Computed values

* Ru in P63/mmc, periodically ordered alloy containing 1 Pd_Ru per 16 Ru lattice sites, neutral Ru15Pd cell of symmetry P-6m2: DFT-r2SCAN mean lattice constant a (of the host's cell) 2.707 Å, mean lattice constant c (of the host's cell) 4.273 Å